Computed values

Formula & Symmetry & System & Method & Result \\
\hline
(010) BiSO3F surface & P2_1/m & d_slab = 10.6 Å & SevenNet-l3i5 (machine-learned potential) & specific surface energy 0.3 J/m² \\
Mg3Ba & Fm-3m & - & HSE06 hybrid DFT & density of states within about 0.2 eV of the Fermi energy 0.712 states/eV per atom \\